First-principles data

| Crystal | Space group | System | Functional | Result |
|---|---|---|---|---|
| VAuGa | P21/m | - | r²SCAN + spin-orbit coupling | orbital moments (spins along [1 0 −0.41], V) -0.012 μB; orbital moments (spins along [1 0 −0.41], Ga) -0.002 μB; orbital moments (spins along [1 0 0.37], V) -0.008 μB; orbital moments (spins along [1 0 0.37], Ga) 0.000 μB |
| Al1 Au2 Sr1 | Pnma | 197Au Mössbauer spectrum | r²SCAN | quadrupole splitting (Au) 3.44 mm/s; field gradient Vzz (Au) 28.3 ×10²¹ V/m²; field gradient's asymmetry (Au) 0.96 |